DFT results

Ba3ZnO4 (Cmc21) by DFT-r2SCAN => D_calc 5.75 g/cm^3, energy relative to competing phases 118 meV/atom, cohesion energy 4.77 eV/atom
Lu2SiI2 (R-3m) by DFT-r2SCAN => D_calc 6.60 g/cm^3, energy relative to competing phases -27 meV/atom, cohesion energy 4.40 eV/atom
Mg3WN4 (Pmn21) by DFT-r2SCAN => D_calc 5.05 g/cm^3, energy relative to competing phases -153 meV/atom, cohesion energy 5.11 eV/atom
Ga3AlN4 (Pm) by DFT-r2SCAN => D_calc 5.44 g/cm^3, energy relative to competing phases 4 meV/atom, cohesion energy 4.78 eV/atom